Simulation summary

Crystal, Case, Theory, Remark, Thermochemical threshold energy at 0 K [eV]
CF3CHF + H⁻ channel of DEA to gaseous CH2FCF3, "parent molecule: 1,1,1,2-tetrafluoroethane", CCSD(T)//ωB97X-D3(BJ), not checked against measurements, 3.62
electron-impact ion-pair formation from gas-phase YH2(OH) yielding YH2⁺ and OH⁻, -, CCSD(T)//ωB97X-D3(BJ), not checked against measurements, 10.14
the gas-phase dissociative ionization e⁻ + NiHI → NiH + I⁺ + 2 e⁻, -, CCSD(T)//ωB97X-D3(BJ), "not checked against measurements; includes a large, rough spin-orbit shift", 12.40
gas-phase ion-pair formation e⁻ + Al(C5Me5)Me2 → Al(C5Me5)Me⁺ + CH3⁻ + e⁻, -, r2SCAN-D4//ωB97X-D3(BJ), not checked against measurements, 7.81